r2SCAN meta-GGA gives double perovskite Sr2CdTeO6 a field gradient Vzz (Sr) of -4.80 ×10²¹ V/m², a field gradient's asymmetry (Sr) of 0.38, a quadrupole coupling size (Sr) of 35.4 MHz, a highest NQR line (Sr) of 5.82 MHz, a field gradient Vzz (Cd) of -1.27 ×10²¹ V/m² and a field gradient's asymmetry (Cd) of 0.86. r2SCAN meta-GGA predicts that Sc3SnSe2 (space group Immm) has a field gradient Vzz (Sn) of 2.56 ×10²¹ V/m², a field gradient's asymmetry (Sn) of 0.70, a field gradient Vzz (Se) of -1.00 ×10²¹ V/m² and a field gradient's asymmetry (Se) of 0.09. r2SCAN meta-GGA gives Ag6Ga2Al (space group P-1) a field gradient Vzz (Ga) of 1.58 ×10²¹ V/m², a field gradient's asymmetry (Ga) of 0.98, a quadrupole coupling size (Ga) of 6.53 MHz, a highest NQR line (Ga) of 3.75 MHz, a field gradient Vzz (Al) of 0.99 ×10²¹ V/m² and a field gradient's asymmetry (Al) of 0.70. r2SCAN meta-GGA predicts that ScAu5Zn6 (space group Immm) has a field gradient Vzz (Sc) of -3.37 ×10²¹ V/m², a field gradient's asymmetry (Sc) of 0.60, a quadrupole coupling size (Sc) of 17.9 MHz and a highest NQR line (Sc) of 3.69 MHz. r2SCAN meta-GGA gives Sc3ZrO (space group P4/mmm) a field gradient Vzz (Zr) of -0.44 ×10²¹ V/m², a field gradient's asymmetry (Zr) of 0.00, a quadrupole coupling size (Zr) of 1.88 MHz, a highest NQR line (Zr) of 0.565 MHz, a field gradient Vzz (O) of -1.40 ×10²¹ V/m² and a field gradient's asymmetry (O) of 0.00. r2SCAN meta-GGA gives KBeScF6 (space group P21/m) a field gradient Vzz (K) of 0.64 ×10²¹ V/m², a field gradient's asymmetry (K) of 0.37, a quadrupole coupling size (K) of 0.937 MHz, a highest NQR line (K) of 0.479 MHz, a field gradient Vzz (Be) of 0.139 ×10²¹ V/m² and a field gradient's asymmetry (Be) of 0.76. r2SCAN meta-GGA gives Li2Mn2As2H (space group I4/mmm) a field gradient Vzz (H) of -0.40 ×10²¹ V/m², a field gradient's asymmetry (H) of 0.00, a quadrupole coupling size (H) of 0.028 MHz and a highest NQR line (H) of 0.021 MHz. r2SCAN meta-GGA predicts that double perovskite LiSm2OsO6 has a field gradient Vzz (Li) of -0.077 ×10²¹ V/m², a field gradient's asymmetry (Li) of 0.64, a quadrupole coupling size (Li) of 0.074 MHz and a highest NQR line (Li) of 0.040 MHz.